Calculated properties

Q: What does DFT (r2SCAN) give for ordered Cd$_{0.75}$Zn$_{0.25}$S$_{0.5}$Se$_{0.5}$ [P3m1]?
A: The cell length a is 4.157 Å, the unit-cell edge length c is 13.66 Å, the mass density is 5.073 g cm⁻³ and the average nearest-neighbor distance is 2.516 Å.